compound; space group; system; method; remark; result
Nb3N; Pnma; Hf incorporated on the Nb sublattice (14-fold site), substituted fraction x = 1/24; WC; -; density of states within about 0.4 eV of the Fermi level 0.564 states/eV per atom
Ba2Zr3O8; C2/m; -; r2SCANh; -; "calculated widest gap near the Fermi level 5.288 eV; calculated gap between filled and empty levels 5.288 eV"
Ta3V3RhNi; R3; -; PET-OMat-S (machine-learned potential); -; volume 15.0 Å³/atom
In2Ga2Se5Te; P1; neutral vacancy on the Se sublattice (site 1 of 5), supercell of 30 atoms; r2SCAN+D3(BJ); -; "mean outward shift of the defect site's first shell of neighbours -0.199 Å; largest shift of a host atom 1.041 Å"
Y2Co3Ge; P63/mmc; (10-10) surface plane, 4.5 Å slab; HSE12s; doubtful; spin polarisation near the Fermi level 12.85 %
CdGa2O4; P-42m; neutral vacancy on the Cd sublattice, supercell of 28 atoms; r2SCAN; -; "mean outward shift of the defect site's first shell of neighbours -0.112 Å; largest shift of a host atom 0.292 Å"
CoNi3Cu2; P3m1; (11-20) surface plane, 4.9 Å slab; PBEsol; -; magnetic moment 0.62 μB/atom
Cd2ZnHg5S2Te6; Cm; -; r2SCAN; -; energy of mixing from CdHg3STe3 and CdZn3STe3 in the Pmm2 structure 2.170 meV/atom
Ag2CdSnS3Se; Cm; Co incorporated on the Ag sublattice, substituted fraction x = 1/8; PBEsol; doubtful: the moment doesn't fit the electron count, so bands are partly filled on this k-mesh; calculated gap between filled and empty levels 0.000 eV
famatinite-type InGa3N4; -; neutral F at an interstitial site, 32 atoms per supercell, pure elements as reference; r2SCAN; -; formation energy 0.86 eV
Ir7Rh2; P-31m; (10-10) surface, 8.1 Å film; r2SCAN; doubtful; density of states within about 0.2 eV of the Fermi level 1.197 states/eV per atom
ScZrGe; P4/nmm; -; LDA; -; density of states within about 0.2 eV of the Fermi level 0.783 states/eV per atom
Ca3Ga4Si2; -; (110) film, about 8 Å thick (on the ordered crystal's own axes), with Y for the outermost Ca; MS0; -; density of states within about 0.2 eV of the Fermi level 0.308 states/eV per atom
HfMnSi; Pnma; -; PBEsol; -; "density of states within about 0.4 eV of the Fermi level 0.698 states/eV per atom; largest spin moment on one atom 1.549 μB"
Mg2Cd2ZnTe5; I-4m2; neutral Zn vacancy, 50-atom cell; r2SCAN+D3(BJ)-ATM; doubtful: the moment doesn't fit the electron count, so bands are partly filled on this k-mesh; "net spin moment of the cell 1.514 μB; largest spin moment on one atom 0.161 μB"
Ru5Ni2; R-3m; (11-20) surface plane, 6.6 Å slab; vdW-DF2; -; density of states within about 0.2 eV of the Fermi level 1.470 states/eV per atom
Ca4Mg; I4/m; -; r2SCAN; -; formation energy -0.01 eV/atom
TaMo4Si3; C2/c; neutral Ta vacancy, 32-atom cell; r2SCAN+SOC; -; density of states within about 0.4 eV of the Fermi level 0.578 states/eV per atom
Mg3Au2In; P4/mmm; (101) surface, 9.4 Å film; r2SCAN; -; "mean distance to the nearest neighbour 2.802 Å; distance between the film's outermost nuclei 7.912 Å; shortest distance between two atoms 2.682 Å"
CaCdPH; P63mc; (11-20) surface plane, 8.4 Å slab; HSE06; -; "distance between the film's outermost nuclei 6.511 Å; shortest distance between two atoms 1.823 Å"
La6SnBi; P4/mmm; In substituting for Sn, 1 in 4; PBEsol; -; density of states within about 0.4 eV of the Fermi level 1.202 states/eV per atom
Hf4Ru7Si6; Im-3m; -; r2SCAN; -; lattice constant a 7.986 Å
YCoF5; C2/c; -; HSE12; -; "calculated widest gap near the Fermi level 6.235 eV; calculated gap between filled and empty levels 6.235 eV; largest spin moment on one atom 2.803 μB"
cubic perovskite BaMoO3; Pm-3m; Sc incorporated on the Mo sublattice, substituted fraction x = 1/8; HSE06; -; density of states within about 0.4 eV of the Fermi level 0.232 states/eV per atom